At the PBEsol level, PPd8Si2(110) surface in C2/m (d_slab = 7.7 Å) shows a surface energy of 1.7 J/m².

At the r2SCAN level, the (001) facet of CrSbS3 (chromium antimony trisulfide) in Pnma (d_slab = 6.3 Å) shows a net moment of 0.6 μB per atom.

At the BEEF-vdW level, Pt substituting for Ru in MgRu2Ge2 in P4/mbm (1 in 12) shows a density of states within about 0.4 eV of the Fermi level of 0.380 states/eV per atom.

According to PBEsol+DMFT, the point defect V_Te[0] in MnTe2 (manganese ditelluride) in Cmcm (24 atoms per supercell) has a largest lasting moment of a d shell in the paramagnet of 3.472 μB and a largest instantaneous moment of a d shell of 3.642 μB.

According to PBEsol, the point defect Ag_Mg in KMg4Sb3 in P4/mmm (on 1 of 16 sublattice sites) (remark: doubtful) has a net spin moment of the cell of 0.249 μB and a largest spin moment on one atom of 0.046 μB.

According to HSE06, In3O6SnTi2 in C2/m (remark: doubtful: the cell isn't fully relaxed) has an energy of formation of -1.5 eV per atom.

At the MACE-MPA-0 (machine-learned potential) level, AlBiO3(001) surface in Pcca (d_slab = 4.9 Å) shows a surface energy of 0.9 J/m².

At the HSE06@PBE level, a sheet of SnZnSSe in R3m (1 layer) (remark: doubtful) shows an ionization potential of 6.1 eV.

According to r2SCAN, P substituting for Se in Cs2CaSe2 in C2/c (1 in 12) (remark: doubtful) has a computed widest gap near the Fermi level of 1.480 eV.

At the r2SCAN level, Al2RhRu(110) surface in Fm-3m (d_slab = 4.2 Å) (remark: doubtful) shows a density of states within about 0.2 eV of the Fermi level of 0.858 states/eV per atom.

According to r2SCAN, the (100) surface of CrFe3Ir4 in I4/mmm (3.7 Å film) (remark: doubtful) has a density of states within about 0.2 eV of the Fermi level of 1.041 states/eV per atom, a spin polarisation near the Fermi level of -32.71 % and a largest spin moment on one atom of 3.213 μB.

At the HSE06 level, the point defect Ga_Sn in A15 niobium stannide in Pm-3n (on 1 of 8 sublattice sites) shows a substitution energy of 0.1 eV.

According to Hartree-Fock, Pb2SeSn2Te3 in P1 has a computed widest gap near the Fermi level of 4.516 eV and a computed gap between filled and empty levels of 4.516 eV.

According to r2SCAN, Ag2Cu4Ni(11-20) surface in R3m (d_slab = 5.3 Å) has a net moment of 0.1 μB per atom.

At the r2SCAN level, the point defect Bi_Ag (site 2 of 2) in Ag3PSe4 in Pmn2_1 (on 1 of 12 sublattice sites) shows a mean distance from the doped site to its 6 nearest neighbours of 3.136 Å and a change in volume per atom of 3.063 %.

At the OFR2 level, Al2Co3Ti in P4/mmm shows a net moment of 0.2 μB per atom.